First-principles data

The (11-20) face of Ca2MgO3 [#164] (thickness t = 9.7 Å) was studied in rev-vdW-DF2, where its calculated energy band gap equals 2.2 eV.

Within HSE06 hybrid DFT, Ag4Se5Sn [#87] is found to have a calculated energy band gap of 0.0 eV.

Within HSE06 hybrid DFT, AsRhTe [#198] is found to have a calculated energy band gap of 1.0 eV.

Hf5Ni [#10] was studied in MVS, where its calculated energy band gap equals 0.0 eV.

Within HSE06 hybrid DFT, the (110) surface of full-Heusler HfNi2Sn [Fm-3m] (11.0 Å film) is found to have a calculated energy band gap of 0.0 eV. In experiments on bulk HfNi2Sn (Heusler, Fm-3m), the band gap is 0 eV (a metal, no gap).

Within HSE06 hybrid DFT, the (100) face of CdMgTe3Zn [#44] (thickness t = 8.9 Å) is found to have a calculated energy band gap of 2.6 eV.

The (001) face of Ge6Nb2Ti [#21] (thickness t = 20.3 Å) was studied in r2SCAN+SOC, where its calculated energy band gap equals 0.0 eV.

PuRu [Pm-3m] was studied in r2SCAN meta-GGA (remark: doubtful), where its calculated energy band gap equals 0.0 eV.